DFT results

Task: estimate the PBEsol result for half-Heusler ErPtBi.
Answer: net spin moment 0.91 μB/atom

Task: estimate the PBEsol+SOC result for Rb2VF4 (I4/mmm) (-1% biaxial strain in the (001) plane).
Answer: net spin moment 0.00 μB/atom

Task: estimate the r2SCAN result for NiIr2 (P-3m1) (on the lattice of RuIr2).
Answer: net spin moment 0.27 μB/atom

Task: estimate the HSEsol result for Cu2MoBr6 (R-3) (+2.4% biaxial strain in the (0001) plane).
Answer: net spin moment 0.22 μB/atom

Q: What does PBEsol0 give for nickel germanate (Fd-3m) (-1% biaxial strain in the (001) plane)?
A: The net spin moment is 0.57 μB/atom.

Q: What does HSEsol give for manganese aluminum boride MAB phase (+2% biaxial strain in the (001) plane) (remark: doubtful: the run may have ended in a false, metastable or unconverged electronic or spin state)?
A: The net spin moment is 0.20 μB/atom.

Task: estimate the PBEsol result for Cs2MoF5 (P4/mmm) (-1.5% biaxial strain in the (001) plane) (remark: not the ground state).
Answer: net spin moment 0.38 μB/atom

Task: estimate the HISS result for MnAu4 (I4/m).
Answer: net spin moment 0.91 μB/atom
In experiments on MnAu4 (I4/m), the saturation moment per atom is 0.83 μB (macroscopic magnetization).

Task: estimate the PBEsol result for Ba3Ti2S6 (I4/mmm) (-1% biaxial strain in the (001) plane).
Answer: net spin moment 0.00 μB/atom

Task: estimate the rMGGAC result for cubic double perovskite Sr2IrNiO6.
Answer: net spin moment 0.50 μB/atom

Q: What does optB88-vdW give for RuFeO3 (Amm2) (remark: not the ground state)?
A: The net spin moment is 0.61 μB/atom.

Q: What does HSE12s give for Fe2Co (C2/m)?
A: The net spin moment is 2.75 μB/atom.

Q: What does PBEsol+SOC give for CoNiHg2 (P4/mmm) (remark: not the ground state)?
A: The net spin moment is 0.31 μB/atom.

Task: estimate the LDA result for V3S2Se4 (P-3m1) (on the lattice of Sn3S2Se4).
Answer: net spin moment 0.38 μB/atom

Task: estimate the r2SCAN result for L12 Ni3In (+1% uniaxial strain along [110]).
Answer: net spin moment 0.23 μB/atom

Task: estimate the LDA result for TiMnTe4 (P-3m1) (at 0.5 GPa).
Answer: net spin moment 0.44 μB/atom